{"formula": "bare RuAl(110)", "case": "surface Ru atom (bonded to H, 6 Al and 4 Ru; level with the adsorbate-free surface's top heavy atom) beside reacted SiMe3(NHSiMe3) (split into C5H16NSi2 (on Ru) and CH3 (on Ru)), coverage 1.00 per nm²", "xc": "PBEsol ΔSCF on r²SCAN+rVV10 geometries", "remark": "its lab check passed, but had no case like this; its calibration, in a metal, may not carry over; other products may be lower", "Ru 3d5/2 core-electron binding energy (CEBE) from EF on a scale anchored to one measured line [eV]": 278.54}
{"formula": "(0001) face of ruthenium with 25% of its hcp hollows filled by oxygen in a 2×2 superstructure", "case": "surface Ru atom (bonded to 9 Ru, and to O and C of the adsorbate; 1.2 Å below the adsorbate-free surface's top heavy atom; one of 2 alike) beside reacted RuCpEt(CO)2 (split into C7H5O2Ru (on Ru) and C2H5 (on Ru)), coverage 0.99 per nm²", "xc": "PBEsol ΔSCF on r²SCAN+rVV10 geometries", "remark": "its lab check passed, but had no case like this; other products may be lower", "Ru 3d5/2 core-electron binding energy (CEBE) from EF on a scale anchored to one measured line [eV]": 279.82, "XPS chemical shift of Ru 3d5/2 from the substrate component [eV]": -0.18}